{"formula": "In5Ti2(100)", "sg": "No. 127", "case": "9.9 Å thick", "xc": "r²SCAN+rVV10", "work function [eV]": 3.94}
{"formula": "Ga2Ru2Sc(100)", "sg": "No. 127", "case": "7.0 Å thick", "xc": "r2SCAN", "work function [eV]": 4.49}
{"formula": "Ge3MoPt2(010)", "sg": "No. 26", "case": "9.3 Å thick", "xc": "SOGGA", "work function [eV]": 4.23}
{"formula": "Hf2Mo3N6Zr(10-10)", "sg": "No. 189", "case": "4.4 Å thick", "xc": "PBEsol", "work function [eV]": 3.99}
{"formula": "MoPd12(001)", "sg": "No. 204", "case": "3.7 Å thick", "xc": "PBEsol", "work function [eV]": 4.92}
{"formula": "Hf2Mg2Pt3(10-11)", "sg": "No. 166", "case": "7.8 Å thick", "xc": "PBEsol", "work function [eV]": 3.33}
{"formula": "Co2Ni4Pd(11-20)", "sg": "No. 160", "case": "5.0 Å thick", "xc": "PBEsol", "work function [eV]": 4.60}
{"formula": "Au3Yb(100)", "sg": "No. 59", "case": "4.9 Å thick", "xc": "HSE06", "remark": "doubtful", "work function [eV]": 4.30}
{"formula": "Mo3NZn2(001)", "sg": "No. 213", "case": "10.1 Å thick", "xc": "r²SCAN+D3(BJ)", "work function [eV]": 4.32}
{"formula": "Ag4Cu", "case": "film with its surfaces parallel to the (001) planes, t_film ≈ 11 Å, surface ∥ parent {103}_tet, Zn replacing the outermost Ag", "xc": "HISS", "work function [eV]": 4.15}
{"formula": "CaScZnGa", "case": "(110) film, about 7 Å thick", "xc": "HSE06", "work function [eV]": 3.61}
{"formula": "InSn5", "case": "(010) film, about 14 Å thick ({110} on the underlying tetragonal axes), with Ge for the outermost Sn", "xc": "PBEsol", "work function [eV]": 4.51}
{"formula": "Mn2Ge", "sg": "I4/mmm", "case": "(100) surface, 8.8 Å film", "xc": "r2SCAN", "work function [eV]": 4.12}
{"formula": "MoNTi(100)", "sg": "No. 129", "case": "6.1 Å thick", "xc": "r2SCAN", "work function [eV]": 3.45}
{"formula": "AlAuNb(110)", "sg": "No. 107", "case": "8.4 Å thick", "xc": "MS0", "work function [eV]": 4.26}
{"formula": "PtS2Se4Ta2", "sg": "No. 12", "case": "atomically thin sheet, 1-layer", "xc": "rev-vdW-DF2", "remark": "doubtful", "work function [eV]": 5.40}